Simulation summary

Cd6S2Se3Te in Cm | evGW@r²SCAN | calculated bandgap energy 1.39 eV
monoclinic ordered MgHf₀.₅Zr₀.₅N₂ in P2/m, biaxially strained by +2% in the (001) plane | MGGAC | calculated bandgap energy 1.68 eV